Compound; Symmetry; Method; Formation energy [eV/atom]
Be2MnCo; Fm-3m; PBEsol; -0.24